{"formula": "fluorinated monoclinic HfO2(001), with 7.6 bridging F per nm²", "case": "surface Hf atom (bonded to 4 O and 2 F, and to N of the adsorbate; 1.1 Å below the adsorbate-free surface's top heavy atom) beside intact adsorbed N2, coverage 0.95 per nm²", "xc": "r²SCAN ΔSCF on r²SCAN+rVV10 geometries", "remark": "its lab check passed, but had no case like this; one of several forms of this termination; the surface is metastable, as it has a lower form; less sure for a transition metal in a compound", "Hf 4f7/2 relative binding energy (substrate line set to zero) [eV]": 0.22, "initial-state contribution to the substrate-referenced hafnium 4f7/2 binding-energy shift [eV]": -0.11, "final-state (screening) contribution to the Hf 4f7/2 binding energy shift from the substrate line [eV]": 0.33}
{"formula": "amorphous form of In₂O₃", "case": "O atom (neighbours In at 2.09 Å (which has 6 O), In at 2.16 Å (5 O), In at 2.19 Å (5 O), In at 2.26 Å (6 O)), defect-free, quenched sample 7", "xc": "r²SCAN ΔSCF", "remark": "not checked against measurements; a learned potential made the glass", "O 1s core-level binding energy shift relative to the O average in the defect-free film [eV]": 0.25}
{"formula": "4H-silicon carbide", "case": "calcium-on-carbon substitution, 4H polytype, hexagonal (h) C site, charge +3, 1 unpaired electron, Ca relaxed off the site, no free-carrier scattering, 1e20 defects/cm³, averaged over directions", "xc": "PBEsol (partly with r²SCAN force constants) + T-matrix and Boltzmann transport", "remark": "the same calculation in r2SCAN missed its lab check on dopants that give free carriers; leaves out scattering by the defect's spin or reorientation; may not be converged in the phonon mesh; rough, as its electronic state depends on the k-points", "phonon thermal conductivity at 300 K with the defect's mass mismatch but unchanged force constants [W/m-K]": 293}
{"formula": "Zn-Sn co-doped wurtzite GaN with 25% Zn and 25% Sn on the cation sites", "case": "stress-free, one quasi-random Ga24Zn12Sn12N48 cell", "xc": "r²SCAN+rVV10", "unit-cell volume per cation site [Å^3]": 24.70, "axial ratio c/a": 1.624, "ū (cell-averaged internal parameter)": 0.3770}
{"formula": "hydroxylated anatase TiO2(001), with 4.7 terminal OH per nm²", "case": "reaction OH* + tBuOH → OtBu* + H2O (surface group's replacement), 1.28 nm² cell", "xc": "r²SCAN+rVV10", "remark": "not checked against measurements", "activation energy from the adsorbed state [eV]": 0.33, "transition state energy with respect to the isolated reactants [eV]": -0.61, "reverse activation barrier measured from the adsorbed final state [eV]": 0.17, "effective energy barrier including the desorption step (largest climb from any state to any later state) [eV]": 0.56}
{"formula": "H-covered Ge(001)-2×1", "case": "reaction SiH4(g) + H* → SiH3* + H2(g) (exchange with a surface group; the molecule's Si atom gives one of its own H atoms to the leaving group, and takes the surface's) at a surface Sn atom next to Ge, 2.56 nm² cell", "xc": "RPBE//r²SCAN+rVV10", "remark": "not checked against measurements", "binding energy before reaction (negative if bound) [eV]": 0.15, "overall reaction energy, from separated reactants to separated products [eV]": -0.22, "ΔE_rxn from the separated reactants to the adsorbed products, prior to desorption [eV]": -0.17, "energy required to desorb the gaseous product [eV]": -0.05}
{"formula": "loss of one H atom from adsorbed CH₃CH₂I to the Ru(0001) surface, leaving CH₂CH₂I* and H*, at a chlorine precoverage of 5.9 atoms per nm²", "case": "1.02 nm² cell", "xc": "rev-vdW-DF2", "remark": "this method missed its lab check on clean surfaces' barriers; the barrier may be too high, as the path starts above the reactants' lowest state; the clean surface's value is doubtful", "coverage-induced shift of the transition-state energy from its clean-surface value, both relative to the gas phase [eV]": 1.28}
{"formula": "α-aluminum oxide", "case": "lanthanum–lanthanum complex (La(Al)–La(Al)), charge +1, spin 1/2, about C1 symmetry, nucleus: Al with 6 O at 1.85 to 1.99 Å, 1.87 Å from the atom with the most spin", "xc": "PBEsol on HSE06 geometries", "remark": "the isotropic part lacks core polarization", "²⁷Al Fermi contact coupling A_iso [MHz]": -8.53, "²⁷Al anisotropic hyperfine constant b (A∥ = a + 2b) [MHz]": 0.55}